r2SCAN predicts that amorphous germanium-sulfur (44 at.% Ge and 56 at.% S) (remark: a learned potential made the glass) has a static dielectric constant of 12.6.

r2SCAN with HSE06's shift predicts that amorphous Sn$_{21.8}$Zn$_{12.8}$Zr$_3$O$_{62.4}$ (remark: a learned potential made the glass) has a refractive index at 633 nm of 2.080.

r2SCAN with HSE06's shift gives amorphous B$_{22}$Zr$_{8.9}$K$_{6.1}$Al$_{3.7}$O$_{59.3}$ (remark: a learned potential made the glass) a computed Tauc gap of 5.78 eV and a refractive index at 633 nm of 1.653.

r2SCAN gives amorphous W35B33Mo22Si10 (remark: a learned potential made the glass) a density of 12.24 g/cm³, a mean coordination of 11.2, a mean bond length of 2.601 Å and a formation energy of -0.00931 eV/atom.

r2SCAN+rVV10 predicts that amorphous Hf62Si19Mg13Al6 oxynitride with 25% N (remark: a learned potential made the glass) has a density of 7.495 g/cm³, a Young's modulus of 149 GPa, a mean coordination of the cations of 5.37, a mean bond length of 2.036 Å and a formation energy of -2.93 eV/atom.

r2SCAN predicts that amorphous Sr-doped Al$_2$O$_3$ (22 cation % Sr) (remark: a learned potential made the glass) has a static dielectric constant of 9.39.

r2SCAN+rVV10 gives amorphous germanium-tellurium-selenium (15 at.% Ge, 44 at.% Te and 41 at.% Se) (remark: a learned potential made the glass) a density of 4.947 g/cm³, a Young's modulus of 16.5 GPa, a mean coordination of 2.35, a mean bond length of 2.548 Å and a formation energy of -0.0195 eV/atom.

r2SCAN with HSE06's shift predicts that amorphous Si:H (43 at.% H, 2.019 g/cc) (remark: a learned potential made the glass; this method failed a lab check: refractive index) has a refractive index at 633 nm of 3.258.

r2SCAN with HSE06's shift gives amorphous Si:H (27 at.% H, 2.068 g/cc) (remark: a learned potential made the glass; this method failed a lab check: refractive index) a refractive index at 633 nm of 3.594.

r2SCAN with HSE06's shift predicts that amorphous HZO (Zr:Hf = 58:42) (remark: a learned potential made the glass) has a computed Tauc gap of 5.14 eV and a refractive index at 633 nm of 2.170.

r2SCAN+rVV10 gives amorphous Ge10Te51Se39 (remark: a learned potential made the glass) a density of 5.081 g/cm³, a Young's modulus of 16.3 GPa, a mean coordination of 2.32, a mean bond length of 2.594 Å and a formation energy of 0.0206 eV/atom.

r2SCAN predicts that iron-tantalum-boron glass (56 at.% Fe, 11 at.% Ta and 33 at.% B) (remark: a learned potential made the glass) has a density of 8.862 g/cm³, a mean coordination of 11.7, a mean bond length of 2.434 Å and a formation energy of -0.0678 eV/atom.